Simulation summary

Ti4InAlC2 [P-6m2], +1.5% biaxial strain in the (0001) plane; PBEsol; strain component in the direction normal to (0001): -0.670 %
Ni2In-type GeMnNi, under biaxial strain of -3% in the (0001) plane; PBE; strain component in the direction normal to (0001): 1.832 %
N3Nb2V [P-6m2], under biaxial strain of +1.2% in the (0001) plane; r2SCAN; strain component in the direction normal to (0001): -0.380 %
hexagonal NiSb, under biaxial strain of -0.75% in the (0001) plane; PBE; strain component in the direction normal to (0001): 0.644 %
Ge2InSbTe5 [P3m1], under biaxial strain of -2.4% in the (0001) plane; r2SCAN+rVV10; strain component in the direction normal to (0001): 3.269 %
N2NbV [P3m1], under biaxial strain of -1% in the (0001) plane; PBE; strain component in the direction normal to (0001): 0.427 %
MoN2Nb [P-6m2], under biaxial strain of -1% in the (0001) plane; PBEsol; strain component in the direction normal to (0001): 0.711 %
S4WZr [P-6m2], under biaxial strain of +2% in the (0001) plane; PBE+D3(BJ); strain component in the direction normal to (0001): -0.629 %
Bi2RuFeO6 [R3], +3% biaxial strain in the (0001) plane; PBEsol; strain component in the direction normal to (0001): -4.818 %
AlBaHSi [P3m1], under biaxial strain of +0.5% in the (0001) plane; PBE; strain component in the direction normal to (0001): -0.364 %
CSiTaV [R3m], under biaxial strain of +1.2% in the (0001) plane; PBE; strain component in the direction normal to (0001): -1.347 %
C5TaW4 [P-6m2], under biaxial strain of +4.5% in the (0001) plane; PBEsol; strain component in the direction normal to (0001): -1.492 %
InAlBi2 [R3m], +0.8% biaxial strain in the (0001) plane; PBEsol; strain component in the direction normal to (0001): -0.532 %
ordered W0.5Mo0.5S2 [P-6m2], under biaxial strain of -3% in the (0001) plane; PBE+D3(BJ); strain component in the direction normal to (0001): 1.034 %
Ag3AsO3 [R3c], under biaxial strain of -2% in the (0001) plane; PBEsol; strain component in the direction normal to (0001): 2.287 %
InGaO3 [R32], +1% biaxial strain in the (0001) plane; PBEsol; strain component in the direction normal to (0001): -0.926 %
As2Ge2STe4 [R3m], under biaxial strain of -1% in the (0001) plane; rev-vdW-DF2; strain component in the direction normal to (0001): 0.963 %
GePbRh6 [P-6m2], under biaxial strain of +2.4% in the (0001) plane; PBE; strain component in the direction normal to (0001): -1.940 %
4H-CSi, under biaxial strain of -1.5% in the (0001) plane; PBE; strain component in the direction normal to (0001): 0.293 %
LuYAl2O6 [R32], -2% biaxial strain in the (0001) plane; PBE; strain component in the direction normal to (0001): 1.042 %
HfN6Nb2Zr3 [P3m1], under biaxial strain of -0.5% in the (0001) plane; PBEsol; strain component in the direction normal to (0001): 0.450 %
TiSnS4 [P-3m1], +2.4% biaxial strain in the (0001) plane; PBE+D3(BJ); strain component in the direction normal to (0001): -1.600 %
GaIn5N6 [P3m1], under biaxial strain of +1.5% in the (0001) plane; PBEsol; strain component in the direction normal to (0001): -1.103 %
ordered In0.6Ga0.4P [R3m], under biaxial strain of -4.5% in the (0001) plane; PBEsol; strain component in the direction normal to (0001): 2.598 %